First-principles data

Crystal	Symmetry	Case	Theory	NQCC of ¹¹⁵In [MHz]	net spin within the atom's Voronoi cell [electrons]
monoclinic ZnGaInO4	P2/m	N interstitial, Ga and Zn ordered in rows, charge +2, spin 1/2, about Cs symmetry, nucleus: In with 6 O at 2.09 to 2.43 Å and 1 N at 2.20 Å, 2.2 Å from the atom with the most spin	PBEsol on HSE06 geometries	-145	-0.001
bixbyite In2O3	Ia-3	N on O's site next to N on O's site, charge +3, spin 1/2, about C1 symmetry, nucleus: In with 5 O at 2.09 to 2.18 Å, 3.58 Å from the atom with the most spin	r2SCAN on HSE06 geometries	301	0.004